HfLi₂N₃Sc (space group P2₁/c) by DFT-r2SCAN -> net magnetic moment 0.0 μB/atom